Calculated properties

[rev-vdW-DF2] reaction Al(MeCp)I* → Al(MeCp)* + I* on Al-terminated D023-ZrAl3(110) (remark: this method missed its lab check; no saddle was found on the path): maximum energy along the proposed reaction path, relative to the adsorbed reactant = 0.00 eV
[LAK on r²SCAN geometries] a-InGaZnO₄ cooled at a rate of 3 × 10¹² K/s, O atom (bonded to 2 Ga and 2 Zn; 3.17 Å from the defect) at an O vacancy with one H 2.2 Å away (charge -1; as H on metal; the missing O was bonded to 2 Ga and 1 Zn; the metals nearest to the vacant site are Ga at 1.6 Å, Ga at 1.6 Å, Zn at 2.1 Å, Ga at 3.2 Å and Zn at 3.4 Å) (remark: such values missed their lab check; a learned potential made the glass; metals trap two of the electrons, and in HSE06 such forms are almost never as stable as charge +1): ¹⁷O quadrupole coupling C_Q (eQV_zz/h) = 3.10 MHz
[PBEsol ΔSCF on r²SCAN+rVV10 geometries] amorphous HfO₂ with 6.7 F atoms/nm², Cl atom (in Cl3Si; bonded to Si; one of 3 alike) of reacted SiCl4 (split into Cl3Si (on O) and Cl (on Hf)), at a coverage of 0.84/nm² (remark: not checked against measurements; one small patch, and a learned potential made the glass; the surface is metastable, as it has a lower form; other products may be lower): Cl 2p3/2 binding energy shift relative to Cl bonded to Si in gas-phase SiCl₄ = -1.09 eV
[ωB97X-D3(BJ)] gaseous Ru(MeCp)(CH3): electric dipole moment = 1.32 D
[harmonic transition-state theory on rev-vdW-DF2] the reaction Ti(CH3)2Cp2* → Ti(CH3)2(Cp)* + (Cp)* on Si-terminated C54-TiSi2(111) precovered with 8.8 Cl per nm², 1.82 nm² cell (remark: this method missed its lab check on clean surfaces' barriers; the surface itself rearranges; the layer rearranges into a lower form than its reference; the barrier may be far too high, as the path may not begin at the reactant's lowest pose; counts from the reactant's rearranged layer; the top may be too high, as its layer is in a higher form than the reactant's; may include a further rebuilding of the surface; a lower path may have been missed; only an estimate, as no saddle converged; may be too fast, as any rise to the separated fragments isn't counted): log10(kf/s⁻¹) at 200 °C = -6.9, log10(kf/s⁻¹) at 300 °C = -3.4, log10(kf/s⁻¹) at 400 °C = -0.9
[PBE0-D3(BJ)//ωB97X-D3(BJ)] gas-phase reaction of SiH(N(CH₃)₂)3 and Si₂H₆ yielding SiH₂(N(CH₃)₂)2 and CH₃N(CH₃)SiH₂SiH₃ (remark: not checked against measurements): activation enthalpy at 298 K relative to the separated reactants on the singlet surface = 82.3 kJ/mol
[DFT (r2SCAN)] added hydrogen atom in amorphous Cu₆₀Zr₄₀, one simulation cell, top saddle of the lowest-energy percolating diffusion path, with Cu at 1.67 Å and Zr at 2.07, 2.14, 2.33 Å, ZPE neglected (remark: this method missed its lab check on diffusion barriers; for H in metallic glasses such barriers are mostly above the measured ones; a learned potential made the glass): permeability activation energy EΦ per atom referenced to H₂(g) = -0.11 eV, diffusion activation energy ED = 0.81 eV
[binary-encounter-Bethe (BEB) theory on G0W0 levels//ωB97X-D3(BJ)] gaseous GeF3Br, name: bromotrifluorogermane (remark: not checked against measurements): electron-impact TICS at 200 eV = 8.00 Å², electron-impact TICS at 500 eV = 5.02 Å², electron-impact TICS at 1000 eV = 3.13 Å²